Calculated properties

| Formula | Symmetry | Method | Remark | Pugh's ductility index (B/G) | Longitudinal wave velocity [km/s] | Transverse elastic wave velocity vt [km/s] | Average sound velocity [km/s] | θD [K] | Theoretical minimum κL [W m⁻¹ K⁻¹] |
|---|---|---|---|---|---|---|---|---|---|
| Ca₅Pd₆Sr | Immm | DFT (r2SCAN) | metallic, and in good metals electrons carry most of the heat | 2.80 | 3.85 | 1.89 | 2.13 | 225 | 0.54 |
| Y2CrO6 | I-42m | DFT (r2SCAN) | - | 5.14 | 6.15 | 2.42 | 2.74 | 342 | 1.1 |
| Cr₄NiO₈Zn | Cm | r2SCAN+U | - | 3.50 | 7.19 | 3.27 | 3.68 | 504 | 1.6 |
| LaMg6Zn2 | P4/mmm | DFT (r2SCAN) | metallic, and in good metals electrons carry most of the heat | 1.89 | 4.83 | 2.69 | 2.99 | 315 | 0.71 |
| Mg₄Pt₃Rh | I4/mmm | DFT (r2SCAN) | metallic, and in good metals electrons carry most of the heat | 2.34 | 4.42 | 2.31 | 2.58 | 311 | 0.82 |
| Pt₂Sc | I4₁/amd | DFT (r2SCAN) | metallic, and in good metals electrons carry most of the heat | 2.27 | 4.50 | 2.37 | 2.65 | 311 | 0.80 |
| InN₂PTi₄ | P6̄m2 | DFT (r2SCAN) | metallic, and in good metals electrons carry most of the heat | 1.50 | 7.51 | 4.46 | 4.94 | 622 | 1.6 |
| hexagonal Bi2Ge2Te5 | P-3m1 | r2SCAN+rVV10 | - | 1.45 | 3.08 | 1.85 | 2.04 | 194 | 0.38 |